Calculated properties

Formula, Symmetry, Method, Atomic volume [A^3/atom]
KAsBr4, "C2/c, no. 15", r2SCAN+rVV10, 32.1
Si19Te8, "R3c, no. 161", r2SCANh, 21.6
MgRuP, "Pnma, no. 62", r²SCAN, 14.6
TiGe16Si15S48, "P1, no. 1", r2SCAN+D4, 23.5